DFT results

bare (100) face of TiN, reaction HfCl4 → HfCl3* + Cl* at a full inhibitor layer of aniline (bound by aniline → C6H6N* + ½ H2; 4.5 per nm²), less one molecule per cell,, 1.78 nm² of surface per supercell
functional: r2SCAN+rVV10
remark: not checked against measurements; from a constrained structure, not a true saddle; the top may be a constrained point on the way into the layer
ETS − E(separated reactants): -0.24 eV
shift of the transition-state energy by the inhibitor, inhibited less uninhibited surface, each at its best site: 1.81 eV

OH-terminated amorphous SiO2 (4.1 OH nm⁻²), reaction [C4H9O3P]H* + RuCp2 → [C4H9O3P]Ru(C5H5)* + CpH (RuCp2 = bis(cyclopentadienyl)ruthenium) at a full inhibitor layer of butylphosphonic acid (bound by BuPO3H2 + OH* → PC4H10O3* + H2O; 3.4 per nm²), less one molecule per cell,, 1.45 nm² of surface per supercell
functional: optB88-vdW//r2SCAN+rVV10
remark: not checked against measurements; one patch of a glass that a learned potential made; the slab has a lower form
ETS − E(separated reactants): 0.80 eV
Ea from the adsorbed state: 2.07 eV
reaction energy before product desorption, relative to the separated reactants: -0.42 eV
ΔEr for non-interacting reactants going to non-interacting products: 1.37 eV

clean Ru(0001), reaction Hf(NEtMe)4 → C12H31HfN4* + H* (by C-H scission; Hf(NEtMe)4 = tetrakis(ethylmethylamido)hafnium) at a full inhibitor layer of pyridine (bound by pyridine → pyridine*; 2.5 per nm²), 1.57 nm² of surface per supercell
functional: rev-vdW-DF2//r2SCAN+rVV10
remark: not checked against measurements; the inhibitors move aside, over an unknown barrier
ETS − E(separated reactants): 0.31 eV
Ea from the adsorbed state: 0.47 eV
shift of the transition-state energy by the inhibitor, inhibited less uninhibited surface, each at its best site: 3.01 eV
reaction energy before product desorption, relative to the separated reactants: -0.14 eV

amorphous Si3N4 surface with 4.3 NH2 nm⁻² and 4.3 NH nm⁻², reaction N-H* + Hf(NMe2)4 → N-Hf(NMe2)3* + HNMe2 (Hf(NMe2)4 = tetrakis(dimethylamido)hafnium) at a full inhibitor layer of methanesulfonic acid (bound by MeSO3H + NH2* → CH3SO3* + NH3; 3.4 per nm²), 1.16 nm² of surface per supercell
functional: r2SCAN+rVV10
remark: not checked against measurements; its edge-sharing tetrahedra may be unusually reactive; one patch of a glass that a learned potential made; the slab has a lower form
ETS − E(separated reactants): 1.26 eV
Ea from the adsorbed state: 2.11 eV
shift of the transition-state energy by the inhibitor, inhibited less uninhibited surface, each at its best site: 2.17 eV
reaction energy before product desorption, relative to the separated reactants: 1.24 eV
ΔEr for non-interacting reactants going to non-interacting products: -0.19 eV

OH-terminated amorphous Al2O3 (7.2 OH nm⁻²), reaction [C2H3O2]* + MoCp2H2 → H* + [C2H3O2]MoH(C5H5)2* (MoCp2H2 = bis(cyclopentadienyl)dihydridomolybdenum) at a full inhibitor layer of acetic acid (bound by AcOH + OH* → C2H3O2* + H2O; 5.4 per nm²), less one molecule per cell,, 1.11 nm² of surface per supercell
functional: ωB97M-V//r2SCAN+rVV10
remark: not checked against measurements; from a constrained structure, not a true saddle; one patch of a glass that a learned potential made; the reference layer relaxed to a lower form; the slab has a lower form
ETS − E(separated reactants): 1.18 eV
Ea from the adsorbed state: 2.11 eV

amorphous Ta2O5 with 4.7 OH per nm², reaction O-H* + Hf(NMe2)4 → O-Hf(NMe2)3* + HNMe2 (Hf(NMe2)4 = tetrakis(dimethylamido)hafnium) at a full inhibitor layer of acetic acid (bound by AcOH + OH* → C2H3O2* + H2O; 3.9 per nm²), less one molecule per cell,, 1.27 nm² cell
functional: rev-vdW-DF2//r2SCAN+rVV10
remark: not checked against measurements; from a constrained structure, not a true saddle; one patch of a glass that a learned potential made; the slab has a lower form
ETS − E(separated reactants): -1.33 eV

clean Mo(110), reaction Ru(EtCp)2 → C14H17Ru* + H* (by C-H scission; Ru(EtCp)2 = bis(ethylcyclopentadienyl)ruthenium) at a full inhibitor layer of acetylacetone (enol) (bound by Hacac → C5H7O2* + ½ H2; 3.3 per nm²), 1.54 nm² of surface per supercell
functional: optB88-vdW//r2SCAN+rVV10
remark: not checked against measurements
ETS − E(separated reactants): 1.92 eV
Ea from the adsorbed state: 2.73 eV
shift of the transition-state energy by the inhibitor, inhibited less uninhibited surface, each at its best site: 4.40 eV
reaction energy before product desorption, relative to the separated reactants: 1.22 eV

OH-terminated amorphous HfO2 (6.7 OH nm⁻²), reaction O-H* + Hf(MeCp)2Me(OMe) → O-Hf(MeCp)2(OMe)* + CH4 (Hf(MeCp)2Me(OMe) = methoxo(methyl)bis(methylcyclopentadienyl)hafnium) at a full inhibitor layer of bis(dimethylamino)dimethylsilane (bound by SiMe2(NMe2)2 + H* → SiC4H12N* + C2H7N; 1.7 per nm²), 1.19 nm² of surface per supercell
functional: optB88-vdW//r2SCAN+rVV10
remark: not checked against measurements; a surface atom is drawn up, over an unknown barrier; an unconfirmed saddle; one patch of a glass that a learned potential made
ETS − E(separated reactants): 1.11 eV
Ea from the adsorbed state: 2.09 eV
shift of the transition-state energy by the inhibitor, inhibited less uninhibited surface, each at its best site: 1.76 eV

clean Cu(100), reaction HfCl4 → HfCl3* + Cl* at a full inhibitor layer of aniline (bound by aniline → C6H6N* + ½ H2; 3.9 per nm²), 1.01 nm² of surface per supercell
functional: optB88-vdW//r2SCAN+rVV10
remark: not checked against measurements; the inhibitors move aside, over an unknown barrier; the top may be a constrained point on the way into the layer
ETS − E(separated reactants): 0.17 eV
Ea from the adsorbed state: 0.91 eV
shift of the transition-state energy by the inhibitor, inhibited less uninhibited surface, each at its best site: 1.02 eV

clean W(110), reaction MoCl5 → MoCl4* + Cl* at a full inhibitor layer of thiophene (bound by thiophene → C4H4S*; 2.7 per nm²), less one molecule per cell,, 1.48 nm² of surface per supercell
functional: r2SCAN+rVV10
remark: not checked against measurements
ETS − E(separated reactants): -4.46 eV
Ea from the adsorbed state: 0.05 eV
shift of the transition-state energy by the inhibitor, inhibited less uninhibited surface, each at its best site: 2.30 eV
reaction energy before product desorption, relative to the separated reactants: -5.74 eV

amorphous Al2SiO5, reaction Si-O + NH3 → Si-NH2 + H-O of one molecule with one Si-O bond, lowest found in a search over such bonds
functional: r2SCAN+rVV10
remark: barely checked against measurements; a learned potential made the glass; probably about 0.2 eV too low, to judge by coupled cluster on molecules; the search is unsure in glasses with a metal; the attacked bond doesn't fully break
energy of the transition state with respect to the separated reactants (free molecule and glass): 0.52 eV